First-principles data

With transition-state theory with Eckart tunneling on r2SCAN-D4//ωB97X-D3(BJ), we obtain for the gas-phase abstraction Rh(EtCp)(cod) + OH → Rh(cyclo[C(CH2CH2)CHCHCHCH])(cod) + H2O (cod: 1,5-cyclooctadiene) (remark: not checked against measurements) a log₁₀ of the second-order rate constant (cm³ molecule⁻¹ s⁻¹) in the infinite-pressure limit at 100 °C of -9.5, a log₁₀ of the second-order rate constant (cm³ molecule⁻¹ s⁻¹) in the infinite-pressure limit at 200 °C of -9.8, a log₁₀ of the second-order rate constant (cm³ molecule⁻¹ s⁻¹) in the infinite-pressure limit at 300 °C of -10.2 and a log₁₀ of the second-order rate constant (cm³ molecule⁻¹ s⁻¹) in the infinite-pressure limit at 400 °C of -10.5.